When Pb<sub>4</sub>CGe<sub>3</sub> (P-4m2) (ε<sub>biax</sub> = +3% in the (001) plane) is calculated with HSE06, the calculated band gap is 0.00 eV.

When CuInSiSe<sub>4</sub> (I-4) (in the CuGaSiSe<sub>4</sub> lattice) is calculated with mBJ, the calculated minimum direct band gap is 1.908 eV.

We ran r2SCAN on La3Au3SbP2H3 (R3) (on the lattice of La3Au3SbAs2H3) and found that its lowest zone-center optical phonon frequency (negative if imaginary) is 47.11 1/cm.

When BaVO<sub>2</sub> (R-3m) is calculated with PBEsol (remark: not the ground state), the magnetic moment per atom is 0.56 μB/atom.

We ran HISS on Hf2NbAl (P4/mmm) (on the lattice of Hf2ZrAl) and found that its mean density of states in a window of roughly ±0.2 eV centred on E<sub>F</sub> is 0.519 states/eV per atom and its ⟨v<sub>F</sub>⟩ is 4.041 10⁵ m/s.

We ran PET-OMat-S (machine-learned potential) on Ba<sub>2</sub>Au<sub>4</sub>AlGaGe<sub>2</sub> (C222) and found that its compression modulus is 56 GPa.

We ran r2SCAN on SnZrCl<sub>6</sub> (R-3) and found that its formation energy per atom is -1.73 eV/atom.

When Nb2Ru (P-3m1) is calculated with r²SCAN+D3(BJ), the mean density of states in a window of roughly ±0.2 eV centred on E<sub>F</sub> is 0.431 states/eV per atom.

When Na2YScSe4 (P2/m) is calculated with LDA, the calculated band gap is 1.26 eV.

When Li<sub>2</sub>MgZnAs<sub>2</sub> (P-4m2) is calculated with PBEsol, the reciprocal of the direction-averaged inverse hole effective mass is 0.320 m₀, the G<sub>VRH</sub> is 22.78 GPa, the Young's modulus (Voigt–Reuss–Hill average) is 57.97 GPa, the C<sub>11</sub> is 105.0 GPa and the C<sub>12</sub> is 3.87 GPa.

When Ta<sub>8</sub>Ir (I4/mmm) (in the V<sub>8</sub>Ir lattice) is calculated with SevenNet-l3i5 (machine-learned potential) (remark: without LO-TO splitting), the maximum zone-center phonon frequency (no LO-TO splitting) is 218 1/cm.

We ran PET-OMAD-S (machine-learned potential) on BaRh<sub>2</sub>Ga (R-3m) and found that its G<sub>VRH</sub> is 27.41 GPa, its Young's modulus (Voigt–Reuss–Hill average) is 70.30 GPa, its C<sub>11</sub> is 119.4 GPa, its C<sub>12</sub> is 42.59 GPa, its C<sub>13</sub> is 15.21 GPa and its C<sub>33</sub> is 105.3 GPa.

We ran rVV10 on hafnium molybdate (P-3m1) (biaxially strained by -3.6% in the (0001) plane, cell otherwise fixed) (remark: doubtful: it relaxed to a cell whose proportions differ from the given one's by over 8%; without LO-TO splitting) and found that its maximum zone-center phonon frequency (no LO-TO splitting) is 1030 1/cm.

We ran mBEEF on BaSnN<sub>2</sub> (I-42d) and found that its CBM effective mass is 0.37 m₀.

We ran GLLB-SC on Zn2Cd4Te5Se (Cm) and found that its CBM effective mass is 0.09 m₀.

When NiAuIn<sub>2</sub> (P-3m1) is calculated with PBEsol+DMFT, the highest long-lived on-site d-electron moment in the paramagnetic (PM) phase is 0.033 Bohr magnetons, the highest instantaneous on-site magnetic moment of the d electrons is 0.947 Bohr magnetons and the quasiparticle mass renormalisation is 1.112.